- rhombohedral ordered AlSb₀.₅As₀.₅ (No. 160), under biaxial strain of -2.4% in the (0001) plane, other dimensions fixed: WC (remark: doubtful: it includes the strain energy of another functional's geometry) E_strain -1.774 meV per atom
- orthorhombic WMoC (No. 30), uniaxial strain ∥ [100]: +2%: r²SCAN a 5.321 angstrom, lattice constant b 4.690 angstrom, unit cell dimension c 6.048 angstrom, ρ 12.84 g cm⁻³, mean nearest-neighbor separation 2.106 angstrom, minimum first-shell distance around W 2.105 angstrom
- NaCrO2 (C2/m), +2.25% shear strain between [010] and [001]: r²SCAN net spin moment 0.00 μB/atom
- cubic Tl₂SiF₆ (No. 225), ε_biax = -1% in the (111) plane: GGA-PBEsol (remark: doubtful) static relative permittivity 13.9
- hexagonal Cs₃AgS (No. 194): r²SCAN average volume per atom 54.4 Å³/atom
- monoclinic Zr₅VN₆ (No. 12): MACE-MPA-0 (machine-learned potential) (remark: without LO-TO splitting) maximum zone-center phonon frequency (no LO-TO splitting) 511 1/cm
- ScSb (Fm-3m), on the lattice of ScBi: GGA-PBE stiffness matrix element C44 24.08 GPa
- trigonal CoAl (No. 164): GGA-PBEsol density of states N(E) averaged over approximately EF ± 0.4 eV 0.812 states/eV per atom, highest spin magnetic moment among all atomic sites 1.267 Bohr magnetons